First-principles data

r²SCAN predicts that Si: the Si(001) surface with 3 F added, structure ede219 has an energy difference ΔE with respect to the starting configuration of -2.16 eV.
r²SCAN predicts that HfO2: polar orthorhombic HfO2 with 1 F, 1 Si and 1 H added, and 1 Hf removed, in charge state +2, structure d10086 has an energy difference ΔE with respect to the starting configuration of -1.04 eV.